DFT results

Ta2WB6 (R-3m), +2% uniaxial strain along [11-20], other dimensions held by WC => mean density of states in a window of roughly ±0.2 eV centred on E_F 0.377 states/eV per atom
V3NbAl2N2 (P3m1), +3% biaxial strain in the (11-20) plane, other dimensions held by PBEsol => mean density of states in a window of roughly ±0.2 eV centred on E_F 0.685 states/eV per atom, strain energy E_s 29.48 meV/atom, avg. in-plane stress (+ = tension) 12.16 GPa
rock-salt InP (Fm-3m) by HSE06 => mean density of states in a window of roughly ±0.2 eV centred on E_F 0.414 states/eV per atom, mean Fermi speed 8.183 10⁵ m/s
Nb3CN2 (Immm) by PBEsol => mean density of states in a window of roughly ±0.2 eV centred on E_F 0.423 states/eV per atom
ZrCo2P2 (I4/mmm) by r2SCAN => mean density of states in a window of roughly ±0.2 eV centred on E_F 0.324 states/eV per atom, degree of spin polarisation around E_F -14.11 %, highest spin moment of any atom 0.708 μB
Co4Pt5Cu (P4/mmm) by GAM => mean density of states in a window of roughly ±0.2 eV centred on E_F 1.001 states/eV per atom, degree of spin polarisation around E_F -69.83 %, highest spin moment of any atom 2.088 μB
Co5Ni4 (I4/mmm) by OFR2 => mean density of states in a window of roughly ±0.2 eV centred on E_F 1.009 states/eV per atom, degree of spin polarisation around E_F -69.18 %, highest spin moment of any atom 1.739 μB
ZrPdAl (Imma) by AM05 => mean density of states in a window of roughly ±0.2 eV centred on E_F 1.083 states/eV per atom